Simulation summary

With HSE06 with r²SCAN's spin-orbit shift, we obtain for LaOI on ZrSeS a theoretical Eg(bottom layer) of 1.38 eV and a theoretical Eg(top layer) of 4.50 eV.
With HSE06 with r²SCAN's spin-orbit shift, we obtain for PbO on MoO3 (remark: unreliable, as it has next to no gap) a theoretical Eg(bottom layer) of 3.04 eV and a theoretical Eg(top layer) of 3.56 eV.
With HSE06 with r²SCAN's spin-orbit shift, we obtain for a bilayer with MoSeTe on top of PtTeSe a theoretical Eg(bottom layer) of 1.13 eV and a theoretical Eg(top layer) of 1.59 eV.
With HSE06 with r²SCAN's spin-orbit shift, we obtain for a bilayer with MoSTe on top of HfS2 (remark: unreliable, as it has next to no gap) a theoretical Eg(bottom layer) of 2.01 eV and a theoretical Eg(top layer) of 1.49 eV.
Calculations on a bilayer with WSe2 on top of ZrSe2 with HSE06 with r²SCAN's spin-orbit shift yield a theoretical Eg(bottom layer) of 1.08 eV and a theoretical Eg(top layer) of 1.72 eV.
Calculations on a bilayer with Mo0.25W0.75Se2 on top of MoSe2 with HSE06 with r²SCAN's spin-orbit shift yield a theoretical Eg(bottom layer) of 1.79 eV and a theoretical Eg(top layer) of 1.74 eV.
With HSE06 with r²SCAN's spin-orbit shift, we obtain for a bilayer with WSeS on top of Mo0.5W0.5Se2 a theoretical Eg(bottom layer) of 1.76 eV and a theoretical Eg(top layer) of 1.90 eV.
Calculations on a bilayer with PtSSe on top of ZrSeS with HSE06 with r²SCAN's spin-orbit shift yield a theoretical Eg(bottom layer) of 1.38 eV and a theoretical Eg(top layer) of 2.11 eV.